DFT results

[LDA] HfSn2S2Te3Se (space group Cm) (remark: doubtful: it includes the strain energy of another functional's geometry): formation energy referenced to the Cm phases of HfSn2S2Se4 and HfSn2S2Te4 = -6.736 meV atom⁻¹